[a dielectric-dependent hybrid+SOC] BiScO3/BaxPb1−xTiO3 (x = 0.5) interface on Ba0.5Pb0.5TiO3(001) (remark: this method failed a lab check: barrier for electrons): conduction band offset Ec(second layer) − Ec(first layer) = -1.090 eV